crystal  space group  case  functional  mean U by linear response [eV]  mean V to the ligands by linear response [eV]  d share of the valence-band top by PBEsol+U+V [%]
KGdCuO3  C2/m  element: Cu  PBEsol+U+V  9.67  0.97  6
V5O12  P21/c  element: V  PBEsol+U+V  7.41  1.89  8
SrCaCo(PO4)2  P-1  element: Co  PBEsol+U+V  7.67  0.93  3
Dy2MnSbO7  Imma  element: Mn  PBEsol+U+V  7.34  1.06  19
CaNb3O6  Immm  element: Nb  PBEsol+U+V  4.11  1.09  75
TiV2O4  Fd-3m  element: V  PBEsol+U+V  6.42  0.97  79
Ca(VO)2(PO4)2  Fdd2  element: V  PBEsol+U+V  6.54  1.33  6
α-NaFeO2  R-3m  element: Fe  PBEsol+U+V  5.56  0.84  14
BiNi2InO6  R3  element: Ni  PBEsol+U+V  8.21  0.91  13